r2SCAN gives BiCa$_{2}$O$_{6}$Ta in C2/m, #12 an electron effective mass m* of 0.50 mₑ. PBEsol gives Mg$_{2}$PbSeTe$_{2}$ in P3m1, #156 a calculated band gap of 1.1 eV. GFN1-xTB (tight binding) predicts that Co$_{2}$MoNiSi$_{5}$ in Cm, #8 (+1% [001] uniaxial strain, lateral dimensions fixed) has a strain energy per atom of 0.739 meV/atom and a uniaxial stress σ (positive in tension) of 1.334 GPa. PBEsol predicts that NbRu5RhAl5 in No. 119 has a lowest zone-center optical phonon frequency (negative if imaginary) of 119.8 cm⁻¹.